{"compound": "Cd5OTe4", "space_group": "I-4m2, #119", "system": "at 0.5 GPa", "method": "DFT (r2SCAN)", "harmonic mean of the directional hole effective masses [mₑ]": 0.739}
{"compound": "MgPbS2", "space_group": "Pmc21", "method": "DFT (PBEsol)", "remark": "doubtful", "harmonic mean of the directional hole effective masses [mₑ]": 1.133}
{"compound": "MgSnPb3Te5", "space_group": "R3m, #160", "system": "-3% uniaxial strain along [11-20], other dimensions held", "method": "vdW-DF2", "harmonic mean of the directional hole effective masses [mₑ]": 0.127}
{"compound": "Zr2AuAg3K4S8", "space_group": "C2, #5", "system": "+0.8% uniaxial strain along [001]", "method": "DFT (PBEsol)", "remark": "doubtful", "harmonic mean of the directional hole effective masses [mₑ]": 0.763}
{"compound": "CTe2", "space_group": "Pbcn, #60", "method": "PBEsol+D3", "remark": "doubtful", "harmonic mean of the directional hole effective masses [mₑ]": 0.522}
{"compound": "C10H8N2", "space_group": "P21/c, #14", "system": "+3% uniaxial strain along [001]", "method": "rVV10", "remark": "doubtful", "harmonic mean of the directional hole effective masses [mₑ]": 3.524}
{"compound": "MgSc2SiSe6", "space_group": "R-3", "method": "DFT (r2SCAN)", "harmonic mean of the directional hole effective masses [mₑ]": 0.256, "G_H [GPa]": 27.93, "VRH-averaged elastic modulus E [GPa]": 71.33, "second-order elastic constant C11 [GPa]": 87.95, "second-order elastic constant C12 [GPa]": 30.23}
{"compound": "AuLiRb2H6", "space_group": "I4/mmm, #139", "method": "TASK", "harmonic mean of the directional hole effective masses [mₑ]": 1.101}
{"compound": "Ag6AsPS6", "space_group": "R3, #146", "system": "at 1.5 GPa", "method": "DFT (PBEsol)", "harmonic mean of the directional hole effective masses [mₑ]": 0.448}
{"compound": "C8H12O4", "space_group": "P-1", "method": "HSE06+D3", "remark": "doubtful", "harmonic mean of the directional hole effective masses [mₑ]": 2.341}
{"compound": "CdInGaGeN4", "space_group": "I-4", "system": "-2% uniaxial strain along [100]", "method": "LAK", "harmonic mean of the directional hole effective masses [mₑ]": 0.379}
{"compound": "C16H6S6", "space_group": "C2/c, #15", "system": "at 6 GPa", "method": "rVV10", "harmonic mean of the directional hole effective masses [mₑ]": 0.852}